Calculated properties

1. near-interface Ge dangling-bond defect backed by one Ge and two Si at SiO2 on relaxed Si0.25Ge0.75(001), 0.9 Å into the Si0.25Ge0.75 from interface 1, total charge 0, reaction: Ge• + HF → Ge-F + H: HSE06 hybrid DFT (remark: one path at one site in one model; the released atom ends up bonded, not free; an end point may not be fully relaxed; not checked against measurements) energy of the initial state relative to the neutral dangling bond alone and HF in the gas -0.08 eV, energy of the transition state relative to the neutral dangling bond alone and HF in the gas 1.25 eV